Computed values

A surface Pt atom (bonded to 2 H and 9 Pt; 0.1 Å above the adsorbate-free surface's top heavy atom; one of 3 alike) beside reacted trisilylamine (split into H3NSi3 (on Pt) and 6 × H (on Pt)) on clean Pt(111) (at a coverage of 0.94/nm²) was studied in RPBE ΔSCF on r2SCAN+rVV10 geometries (remark: its lab check passed, but had no case like this; other products may be lower), where its Pt 4f7/2 BE (vs. EF, one-point calibration to experiment) equals 71.31 eV and its Pt 4f7/2 binding energy shift relative to the substrate peak equals 0.25 eV.